## polar orthorhombic (Pca21) HfO2 with Nd on 6.25% of the cation sites and compensating vacancies on 1.56% of the O sites, (111) film at -2% biaxial strain, one quasi-random Hf30Nd2O63 cell, single domain, axis 1 the long one and 3 along the polarization as counted from fluorite
DFT (r2SCAN) results
remark: not checked against measurements
elastic tensor component C11: 396 GPa
elastic tensor component C22: 405 GPa
elastic tensor component C33: 405 GPa
elastic tensor component C23: 140 GPa
elastic tensor component C13: 130 GPa
elastic tensor component C12: 162 GPa

## Yb-doped polar orthorhombic HfO2 (Pca2₁) with Yb on 6.25% of cation sites and charge-compensating vacancies on 1.56% of O sites, zero stress, single Hf30Yb2O63 SQS, single domain, axis 1 ∥ long axis, axis 3 ∥ P (fluorite reference)
DFT (r2SCAN) results
remark: not checked against measurements
elastic tensor component C11: 371 GPa
elastic tensor component C22: 399 GPa
elastic tensor component C33: 399 GPa
elastic tensor component C23: 130 GPa
elastic tensor component C13: 111 GPa
elastic tensor component C12: 145 GPa